When Zr₄In₂CO in P3̄m1 is calculated with HSE06, the DOS within ~0.2 eV of EF is 0.397 states/eV per atom. When ZrAgPdAl in F-43m is calculated with MS1, the DOS within ~0.2 eV of EF is 0.401 states/eV per atom and the average Fermi velocity is 5.065 10⁵ m/s. We ran r2SCAN on VW in Amm2 (on the lattice of TiW) (remark: doubtful) and found that its DOS within ~0.2 eV of EF is 1.093 states/eV per atom. When Ti₂S₃ in R3̄m is calculated with TM, the DOS within ~0.2 eV of EF is 0.449 states/eV per atom. When ZnYSn₂ in P4/mmm is calculated with PBEsol, the DOS within ~0.2 eV of EF is 0.467 states/eV per atom, the average Fermi velocity is 6.768 10⁵ m/s, the polycrystalline shear modulus in the Voigt-Reuss-Hill approximation is 26.89 GPa, the VRH Young's modulus is 71.32 GPa, the elastic constant C11 is 93.78 GPa and the elastic constant C12 is 58.64 GPa. We ran r2SCAN+rVV10 on Hf₃VN₄ in Pmm2 and found that its DOS within ~0.2 eV of EF is 0.444 states/eV per atom. When Zr2CN in Pnnm is calculated with HSE06, the DOS within ~0.2 eV of EF is 0.218 states/eV per atom. We ran HSE06 on Ti₂GaSn in I4̄m2 and found that its DOS within ~0.2 eV of EF is 0.459 states/eV per atom, its average Fermi velocity is 4.727 10⁵ m/s, its polycrystalline shear modulus in the Voigt-Reuss-Hill approximation is 73.85 GPa, its VRH Young's modulus is 184.7 GPa, its elastic constant C11 is 206.5 GPa and its elastic constant C12 is 123.6 GPa. When MgRhZnGa in F-43m is calculated with HSE12s, the DOS within ~0.2 eV of EF is 0.303 states/eV per atom, the average Fermi velocity is 10.33 10⁵ m/s, the elastic constant C11 is 115.5 GPa, the elastic constant C12 is 119.7 GPa and the elastic constant C44 is 71.13 GPa. We ran BEEF-vdW on RhPdZnAl in P4mm (on the lattice of RhPdZnGa) and found that its DOS within ~0.2 eV of EF is 0.345 states/eV per atom, its average Fermi velocity is 5.558 10⁵ m/s, its orientationally averaged unscreened plasma frequency is 5.158 eV, its intraband plasma frequency ωp (E ∥ ab) is 5.482 eV, its free-carrier plasma energy in the c direction is 4.439 eV and its directionally averaged resistivity–mean free path product is 14.07 10⁻¹⁶ Ω m². When Ga₄N₃Sb in P3m1 is calculated with rSCAN, the DOS within ~0.2 eV of EF is 0.113 states/eV per atom. When TiNiSi in P4/nmm (on the lattice of ZrNiSi) is calculated with PBEsol, the DOS within ~0.2 eV of EF is 0.625 states/eV per atom, the orientationally averaged unscreened plasma frequency is 2.330 eV, the intraband plasma frequency ωp (E ∥ ab) is 2.541 eV, the free-carrier plasma energy in the c direction is 1.838 eV, the directionally averaged resistivity–mean free path product is 18.72 10⁻¹⁶ Ω m² and the (ρλ)_ab is 15.33 10⁻¹⁶ Ω m². When TiMo₂Al₂ in P4/mbm is calculated with mBEEF, the DOS within ~0.2 eV of EF is 0.315 states/eV per atom. We ran TASK on Y₃Ru₂Ni in P4/mmm (+2% biaxial strain in the (110) plane) and found that its DOS within ~0.2 eV of EF is 0.403 states/eV per atom. We ran r2SCAN on LaScCu₂ in P4/mmm and found that its DOS within ~0.2 eV of EF is 0.744 states/eV per atom, its average Fermi velocity is 4.444 10⁵ m/s, its orientationally averaged unscreened plasma frequency is 4.901 eV, its intraband plasma frequency ωp (E ∥ ab) is 5.188 eV, its free-carrier plasma energy in the c direction is 4.269 eV and its directionally averaged resistivity–mean free path product is 10.69 10⁻¹⁶ Ω m². We ran HSE06 on SrGa4 in I4/mmm and found that its DOS within ~0.2 eV of EF is 0.182 states/eV per atom.